First-principles data

Within r2SCAN+rVV10, Ac2RhBr [R-3m] is found to have a width of the hyperbolic region of 0.00 eV and an average interband ε₂ between 800 and 2500 nm of 20.

MoRh6Ir2 [C2/m] was studied in r2SCAN, where its width of the hyperbolic region equals 0.00 eV and its average interband ε₂ between 800 and 2500 nm equals 111.